DFT results

hydroxylated (101) face of α-cristobalite SiO2 with 4.9 OH nm⁻² present as single silanols, band of the symmetric Si-C stretch of CH3 bonded to Si (mixed with the symmetric Si-O stretch of O bonded to two Si; one mode per cell) at the reacting site before the step O-SiMe3* + [AlMe2(OiPr)]2 → O-Al2Me3(OiPr)2* + SiMe4 (earlier: SiMe3(NMe2) binds at O-H and loses NMe2 as HNMe2), A_cell = 1.6 nm² by r2SCAN+rVV10 -> mean length of the stretching bonds 1.860 Å, Cartesian force constant between the bond's two atoms (along the bond) 15.3 eV/Å²